Compound  Symmetry  Functional  Result
triclinic GaPSe2S2  P1, triclinic  r2SCAN and r2SCAN+rVV10  largest component of the Pockels tensor 8.87 pm/V; largest product of the cubed refractive index and the Pockels coefficient 138 pm/V; largest n³r divided by the dielectric constant along the field 15.7 pm/V
hexagonal RbSnIO6  P6_322, hexagonal  r2SCAN meta-GGA  largest component of the Pockels tensor 0.07 pm/V; largest product of the cubed refractive index and the Pockels coefficient 0.31 pm/V; largest n³r divided by the dielectric constant along the field 0.04 pm/V
SiP2S6  R3  r2SCAN and r2SCAN+rVV10  largest component of the Pockels tensor 1.68 pm/V; largest product of the cubed refractive index and the Pockels coefficient 33.8 pm/V; largest n³r divided by the dielectric constant along the field 2.77 pm/V
monoclinic La2Ti2O7  P2_1, monoclinic  r2SCAN meta-GGA  largest component of the Pockels tensor 21.5 pm/V; largest product of the cubed refractive index and the Pockels coefficient 262 pm/V; largest n³r divided by the dielectric constant along the field 4.89 pm/V
orthorhombic LaBS3  Pna2_1, orthorhombic  r2SCAN meta-GGA  largest component of the Pockels tensor 4.66 pm/V; largest product of the cubed refractive index and the Pockels coefficient 70.1 pm/V; largest n³r divided by the dielectric constant along the field 4.33 pm/V
half-Heusler HfCoSb  -  r2SCAN meta-GGA  largest component of the Pockels tensor 0.55 pm/V; largest product of the cubed refractive index and the Pockels coefficient 36.1 pm/V; largest n³r divided by the dielectric constant along the field 1.48 pm/V; index of refraction 4.034
triclinic InSe3  P1, triclinic  r2SCAN and r2SCAN+rVV10  largest component of the Pockels tensor 14.3 pm/V; largest product of the cubed refractive index and the Pockels coefficient 342 pm/V; largest n³r divided by the dielectric constant along the field 25.8 pm/V
LiNbO3-type ZnGeO3  R3c, rhombohedral  r2SCAN meta-GGA  largest component of the Pockels tensor 0.54 pm/V; largest product of the cubed refractive index and the Pockels coefficient 4.68 pm/V; largest n³r divided by the dielectric constant along the field 0.25 pm/V
monoclinic AuBrF6  P2_1, monoclinic  r2SCAN and r2SCAN+rVV10  largest component of the Pockels tensor 2.44 pm/V; largest product of the cubed refractive index and the Pockels coefficient 9.07 pm/V; largest n³r divided by the dielectric constant along the field 1.53 pm/V
orthorhombic Ca2TaWN5  Cmc2_1, orthorhombic  r2SCAN meta-GGA  largest component of the Pockels tensor 4.02 pm/V; largest product of the cubed refractive index and the Pockels coefficient 64.9 pm/V; largest n³r divided by the dielectric constant along the field 4.00 pm/V
orthorhombic RbBi(SCN)4  P2_12_12, orthorhombic  r2SCAN meta-GGA  largest component of the Pockels tensor 8.59 pm/V; largest product of the cubed refractive index and the Pockels coefficient 64.5 pm/V; largest n³r divided by the dielectric constant along the field 5.11 pm/V
MgZrIrAl  F-43m  r2SCAN meta-GGA  largest component of the Pockels tensor 0.40 pm/V; largest product of the cubed refractive index and the Pockels coefficient 29.0 pm/V; largest n³r divided by the dielectric constant along the field 0.82 pm/V; index of refraction 4.179
rhombohedral Y4AgBiS8  R3m, rhombohedral  r2SCAN and r2SCAN+rVV10  largest component of the Pockels tensor 3.74 pm/V; largest product of the cubed refractive index and the Pockels coefficient 57.4 pm/V; largest n³r divided by the dielectric constant along the field 3.89 pm/V
tetragonal Ag2HgSiS4  I-42m, tetragonal  r2SCAN meta-GGA  largest component of the Pockels tensor 6.20 pm/V; largest product of the cubed refractive index and the Pockels coefficient 113 pm/V; largest n³r divided by the dielectric constant along the field 11.1 pm/V
monoclinic Be2Si2As3P  C2, monoclinic  r2SCAN meta-GGA  largest component of the Pockels tensor 1.00 pm/V; largest product of the cubed refractive index and the Pockels coefficient 29.2 pm/V; largest n³r divided by the dielectric constant along the field 2.79 pm/V
half-Heusler ScPtSb  F-43m  r2SCAN meta-GGA  largest component of the Pockels tensor 6.72 pm/V; largest product of the cubed refractive index and the Pockels coefficient 430 pm/V; largest n³r divided by the dielectric constant along the field 23.0 pm/V; index of refraction 3.998
orthorhombic Sr2SiSe4  Ama2, orthorhombic  r2SCAN and r2SCAN+rVV10  largest component of the Pockels tensor 2.57 pm/V; largest product of the cubed refractive index and the Pockels coefficient 29.3 pm/V; largest n³r divided by the dielectric constant along the field 2.84 pm/V
orthorhombic MoO3  Pna2_1, orthorhombic  r2SCAN meta-GGA  largest component of the Pockels tensor 32.2 pm/V; largest product of the cubed refractive index and the Pockels coefficient 549 pm/V; largest n³r divided by the dielectric constant along the field 8.20 pm/V
orthorhombic SrLa3MgAlO8  Amm2, orthorhombic  r2SCAN meta-GGA  largest component of the Pockels tensor 3.78 pm/V; largest product of the cubed refractive index and the Pockels coefficient 33.5 pm/V; largest n³r divided by the dielectric constant along the field 0.92 pm/V
rhombohedral MgIn2GeO6  R3, rhombohedral  r2SCAN meta-GGA  largest component of the Pockels tensor 2.39 pm/V; largest product of the cubed refractive index and the Pockels coefficient 19.4 pm/V; largest n³r divided by the dielectric constant along the field 1.42 pm/V
BeP2  P41212  r2SCAN meta-GGA  largest component of the Pockels tensor 0.04 pm/V; largest product of the cubed refractive index and the Pockels coefficient 1.04 pm/V; largest n³r divided by the dielectric constant along the field 0.12 pm/V
rhombohedral Mg2GaVO6  R3, rhombohedral  r2SCAN meta-GGA  largest component of the Pockels tensor 25.0 pm/V; largest product of the cubed refractive index and the Pockels coefficient 241 pm/V; largest n³r divided by the dielectric constant along the field 9.08 pm/V
WN2  P6422  r2SCAN meta-GGA  largest component of the Pockels tensor 0.60 pm/V; largest product of the cubed refractive index and the Pockels coefficient 16.7 pm/V; largest n³r divided by the dielectric constant along the field 0.83 pm/V
MgHgS2  R3m  r2SCAN meta-GGA  largest component of the Pockels tensor 9.81 pm/V; largest product of the cubed refractive index and the Pockels coefficient 142 pm/V; largest n³r divided by the dielectric constant along the field 11.5 pm/V
orthorhombic HfTiO4  P2_12_12, orthorhombic  r2SCAN meta-GGA  largest component of the Pockels tensor 10.9 pm/V; largest product of the cubed refractive index and the Pockels coefficient 137 pm/V; largest n³r divided by the dielectric constant along the field 1.86 pm/V